First-principles data

Q: What does PBEsol give for neutral antisite Al on the Ga sublattice (Al(Ga)) (site 1 of 2) in Al2 Ga1 N3 in P3m1 (48-site supercell)?
A: The mean outward shift of the defect site's first shell of neighbours is -0.043 Å and the largest shift of a host atom is 0.055 Å.

Task: estimate the PBEsol result for a neutral Ti vacancy (V(Ti)) (site 3 of 3) in N3 Ti2 Zr1 in P2/m (24-site supercell).
Answer: mean outward shift of the defect site's first shell of neighbours 0.070 Å and largest shift of a host atom 0.103 Å

Q: What does PBE give for neutral antisite Ni on the Pd sublattice (Ni(Pd)) in Ni1 Pd1 in R-3m (32-site supercell)?
A: The mean outward shift of the defect site's first shell of neighbours is -0.044 Å and the largest shift of a host atom is 0.055 Å.

Task: estimate the rVV10 result for a neutral W-on-Mo antisite (site 2 of 2) in WMo3Te8 in Imm2 (24-atom cell).
Answer: mean outward shift of the defect site's first shell of neighbours 0.002 Å and largest shift of a host atom 0.007 Å